Formula & Symmetry & Theory & Remark & ΔH$_{f}$ [eV/atom] \\
\hline
ordered ReS0.5Se1.5 & P-3m1 & r2SCAN+rVV10 & - & -0.12 \\
Zr$_{4}$TiVN$_{6}$ & No. 156 & r2SCAN-L & doubtful: it includes the strain energy of another functional's geometry & -1.70 \\